Calculated properties

Q: What does r2SCAN ΔSCF on r2SCAN+rVV10 geometries give for an O atom (bonded to H and C, and to La of the surface; donating an H bond to O) of intact adsorbed HCOOH on hydroxylated hexagonal La2O3(0001), with 10.0 OH per nm² (coverage 0.83 per nm²) (remark: not checked against measurements; one of several forms of this termination; the surface is metastable, as it has a lower form; at best metastable, as a reacted form is lower; a bond of the surface opens)?
A: The initial-state effect on the oxygen 1s binding-energy shift with respect to O bound to H and C in gas-phase HCOOH is -2.58 eV.

Task: estimate the r2SCAN ΔSCF on r2SCAN+rVV10 geometries result for an O atom (bonded to O and 2 Hf of the surface) of adsorbed atomic O on bare (-111) surface of monoclinic HfO2 (coverage 0.76 per nm²) (remark: its lab check passed, but had no case like this).
Answer: O 1s initial-state shift vs. the substrate line 2.02 eV